At the transition-state theory on PBEsol level, an individual Fe adatom at the Pd(111) B-step with triangular microfacets (remark: the same calculation in r2SCAN+rVV10 missed its lab check on barriers; the adatom is metastable, as it's lower once it enters or rearranges the surface) shows a hop frequency per pathway on the terrace at 25 °C of 9.6e+09 s⁻¹, a hop frequency per pathway on the terrace at 100 °C of 3.1e+10 s⁻¹ and a hop frequency per pathway on the terrace at 250 °C of 1.2e+11 s⁻¹.
According to PBEsol, the band of the in-plane vibration of H bonded to three Ir (the higher in wavenumber of 2 such; one mode per cell) at the reacting site before the step OMe* + H* → MeOH (earlier: MeOH dissociates at a bond to H) on clean (111) surface of iridium (cell area 1.0 nm²) (remark: such values missed their lab check in r2SCAN+rVV10) has a harmonic vibrational wavenumber ν̃ of 732 1/cm.
According to r2SCAN, H interstitial in amorphous In-W-Zn-O (In:W:Zn = 3:1:2) (q = -1, H–In = 1.85 and 1.92 Å, nearest O at 2.59 Å from H) (remark: a learned potential made the glass; this method's wavenumbers just missed their lab check) has an ω_max of H (harmonic) of 1555 1/cm and a Bader charge of the hydrogen atom of -0.43 e.
According to PBEsol ΔSCF on r2SCAN+rVV10 geometries, a surface Hf atom (bonded to 8 O; 2.2 Å below the adsorbate-free surface's top heavy atom) beside reacted XeF2 (split into Xe (with no bond to the surface) and 2 × F (on Hf)) on hydroxylated monoclinic HfO2(-111), with 2.3 terminal OH, 2.3 bridging OH and 2.3 H2O per nm² (coverage 0.76 per nm²) (remark: its lab check passed, but had no case like this; its calibration, in a metal, may not carry over; other products may be lower; less sure for a transition metal in a compound) has a Hf 4f7/2 BE (vs. E_vac of the adsorbate-free surface, one-point calibration to experiment) of 20.59 eV.
According to HSE06, an Al atom (bonded to 4 O at 1.76 to 1.82 Å; 2.7 Å from the defect's centre; 3.1 Å into the amorphous Al2O3 from the interface) at an O vacancy (charge +2; 4.2 Å into the amorphous Al2O3 from the interface) in a stack of amorphous ZrO₂/amorphous Al₂O₃ heterostructure (remark: one small model of the interface; includes a wider rearrangement of the stack) has a ground-state intrinsic atomic orbital charge q_IAO of Al of 1.34 e.
At the PBEsol level, wurtzite Zn0.67Mg0.33O with La on 4.17% of the cation sites and compensating vacancies on 2.08% of the cation sites (stress-free, one quasi-random Zn29Mg16La2O48 cell) (remark: not checked against measurements) shows an electromechanical coupling coefficient k_t² of 13.9 %.
At the r2SCAN level, Pd2Si [P-62m] (Fe2P-type structure, in tension along [10-10], other stresses relaxed) (remark: past the first instability in r2SCAN) shows an energy relative to the unstrained structure at 50% tensile strain of 399.3 meV/atom, an energy relative to the unstrained structure at 52.5% tensile strain of 425.4 meV/atom and an energy relative to the unstrained structure at 55% tensile strain of 450.7 meV/atom.
At the r2SCAN ΔSCF on r2SCAN+rVV10 geometries level, a Cl atom (bonded to Ta; Cl-Ta 2.29 Å; one of 2 alike) of intact adsorbed TaCl5 on amorphous InGaZnO4 with 6.9 OH per nm² (coverage 0.86 per nm²) (remark: not checked against measurements; one small patch, and a learned potential made the glass; the surface is metastable, as it has a lower form; at best metastable, as a reacted form is lower; a bond of the surface opens) shows a core-level Cl 2p3/2 binding-energy shift relative to Cl bonded to Ta in gaseous TaCl₅, a mean over 5 such atoms of -2.00 eV, an initial-state contribution to the Cl 2p3/2 core-level shift relative to Cl bonded to Ta in gaseous TaCl₅, a mean over 5 such atoms of -1.12 eV and a final-state (screening) contribution to the Cl 2p3/2 binding-energy shift relative to Cl bonded to Ta in gaseous TaCl₅, averaged over 5 such atoms of -0.88 eV.
According to HSE06 on r2SCAN geometries, an O atom (bonded to 4 In; 3.00 Å from the defect) at an O vacancy holding one H (charge -1; as H on metal; the missing O was bonded to 3 In and 1 Ga; nearest metals In at 1.8 Å, Ga at 1.9 Å, In at 2.4 Å, In at 2.8 Å and In at 3.4 Å) in a-In–Ga–Zn–O with cation ratio In:Ga:Zn = 10:1:1 (remark: such values missed their lab check; a learned potential made the glass; it may ionize in a larger cell; metals trap two of the electrons, and in HSE06 such forms are almost never as stable as charge +1) has a ¹⁷O C_Q of 2.25 MHz.
According to r2SCAN, a substitutional Ag impurity at the Si site in α-quartz silica (spin state with total moment 2 μB for defect charge +1 and 1 μB for defect charge 0) (remark: the same atoms are lower as another defect; one charge would lose its carrier to a band; from an extrapolated curve; such barriers missed their lab check, and real ones can be far lower) has a Marcus hole-capture barrier, q = 0 of 0.15 eV.
At the r2SCAN level, an O atom (bonded to 2 In and 2 Zn; 2.86 Å from the defect) at an O vacancy (charge +2; the missing O was bonded to 1 In and 3 Zn; nearest metals Zn at 1.8 Å, Zn at 2.0 Å, In at 2.7 Å, Zn at 2.7 Å and In at 3.3 Å) in amorphous In-Zn oxide (In:Zn = 2:1) (remark: not checked against measurements; a learned potential made the glass; without the cell's charged background, about 0.2 eV higher per unit of positive charge; with the core hole its sign may differ) shows an initial-state O 1s core-level shift (CLS) from the mean O binding energy in the defect-free film of 0.44 eV and a change in the atom's initial-state O 1s binding energy on introducing the defect of 0.21 eV.
According to ωB97X-D3(BJ), the gas-phase insertion MoCp2Cl2 + SiF2 → Mo(SiClF2)Cp2Cl has a ΔS_rxn at 298 K and 1 bar of -199.0 J/(mol K) and a change in zero-point energy on reaction of 9.1 kJ/mol.
At the r2SCAN ΔSCF level, a W atom (bonded to 1 O at 2.09 Å, 6 W at 2.50 to 3.14 Å and 1 La at 3.41 Å; bonded to the added La; in the electrode's outer plane that the polarization points towards) at La on Hf's site (2.4 Å into the orthorhombic Hf0.5Zr0.5O2 from the electrode's outer plane that the polarization points towards) in a stack of W(001)/orthorhombic Hf₀.₅Zr₀.₅O₂/W(001) stack (remark: atoms' shifts narrowly missed their lab check; one small model of the interface) shows a Fermi-level-referenced W 4f7/2 binding energy (calibrated with one measured line) of 31.03 eV and a ΔBE of W 4f (reference: mean line inside the electrode, defect absent) of 0.06 eV.
According to LDA, a cell of 16 BaO formula units in the NaCl structure with 4 Ca substituting for Ba (single stress-free SQS, space group P1, pseudocubic axes a ≤ b ≤ c, single-domain response at 0 K and constant strain) (remark: the same calculation in r2SCAN+rVV10 missed its lab check; the cell is polar, so this may be a frozen ferroelectric's response) has a mean zero-frequency dielectric permittivity ε(0) of 35.5, a static dielectric constant along a of 48.7, a static dielectric constant along b of 34.2 and an εc(0) of 23.6.
At the r2SCAN-D4 on a saddle from the learned potential OrbMol-v2 level, Br + SiHCl₃ → HBr + SiCl₃ (abstraction, gas phase) (remark: not checked against measurements; DFT didn't confirm this saddle) shows a TS electronic energy relative to isolated reactants (doublet surface) of -21.0 kJ/mol.
According to rev-vdW-DF2, the reaction NiCl2* + Zn* → NiCl* + ZnCl* on Ni(111) (remark: this method puts whole depositions too far uphill) has a ΔE_rxn (species adsorbed separately) of 0.37 eV.